At the HSE06-D3(BJ)//r2SCAN+rVV10 with a CCSD(T) cluster correction level, the etch step (*Si)GeH2(OH) + H2O(g) → *SiH + GeH2(OH)2(g) (H2O breaking the last Ge-Si back bond) on Si(111) with a single hydrogen atom chemisorbed on each first-layer silicon atom (A_cell = 1.15 nm²) (remark: not checked against measurements; the reference surface relaxed to a lower form) shows a ΔE_ads prior to reaction (< 0 when bound) of -0.33 eV, a reaction energy from separated reactants to separated products of 0.17 eV, an energy of the adsorbed products relative to the separated reactants of -0.04 eV and an E_des of the gaseous product of 0.21 eV.
At the ωB97M-V//r2SCAN+rVV10 level, the reaction O-Hf(NEtMe)3* + H2O2 → O-Hf(NEtMe)2(OOH)* + HNEtMe (co-reactant's ligand exchange; following O-H* + Hf(NEtMe)4 → O-Hf(NEtMe)3* + HNEtMe; the grafted Hf is bonded to one O and one OH of the surface) on SiO2(101) surface (α-cristobalite) bearing 4.9 OH/nm² as single silanols (in-plane supercell area 1.63 nm²) (remark: not checked against measurements) shows an adsorption energy of the reactant before it reacts (negative values mean binding) of -0.72 eV, a reaction energy from separated reactants to separated products of -0.50 eV, a ΔE_rxn from the separated reactants to the separated products, at the most favourable site found of -0.96 eV, a reaction energy ΔE, separated reactants → adsorbed products (before desorption) of -1.30 eV and an energy required to desorb the gaseous product of 0.80 eV.